Task: estimate the r2SCAN result for Sc$_2$MgZrSb$_4$ in I4/mmm, #139.
Answer: calculated bandgap 0.00 eV

Task: estimate the r2SCAN+rVV10 result for Y$_2$CdSe$_4$ in P2/c, #13.
Answer: calculated bandgap 2.14 eV

Task: estimate the HSE06+D3 result for MgIn2Se4 in P21/m.
Answer: magnetic moment per atom 0.00 Bohr magnetons per atom

Q: What does PBEsol give for C-face 3C-SiC(111) terminated with 2/3 ML NC and 1/3 ML As (remark: counted from the hydrogen-terminated face)?
A: The surface stress change is -6.13 N/m.

Q: What does r2SCAN give for Li$_2$Ac$_3$Rh$_7$ in Cm, #8 (remark: the magnetic order is undecided)?
A: The magnetic moment per atom is 0.09 Bohr magnetons per atom.

Task: estimate the r2SCAN result for Cd2Nb2O7 in Fd-3m.
Answer: ΔH$_f$ -2.35 eV atom⁻¹

Q: What does r2SCAN give for the (0 1 0) BaPr$_4$Ni$_5$ surface in Cmcm, #63 (ISPIN = 1)?
A: The vacuum work function is 2.03 eV.

Q: What does r2SCAN give for Ba$_6$Ta$_2$O$_{11}$ in Cm, #8?
A: The magnetic moment per atom is 0.00 Bohr magnetons per atom.

Task: estimate the r2SCAN result for the (0001) surface of Li2Ca3Rh7 in R-3m (another cut).
Answer: surface energy per unit area 1.18 J/m2

Task: estimate the VASP (PBEsol) result for Si with 7×10¹³ cm⁻³ B at −0.6% strain.
Answer: E$_{bind}$ 35.8 meV, r.m.s. radius 3.00 nm and freeze-out temperature 50.8 K

Q: What does VASP (r2SCAN) give for 2×10¹³ cm⁻³ Zn-doped GaAs with +0.315% lattice strain?
A: The E$_{bind}$ is 23.9 meV, the r.m.s. radius is 4.05 nm and the freeze-out temperature is 33.7 K.

Q: What does r2SCAN give for Ho$_2$Pt in Pnma, #62 (remark: 4f moments left out)?
A: The magnetic moment per atom is 0.00 Bohr magnetons per atom.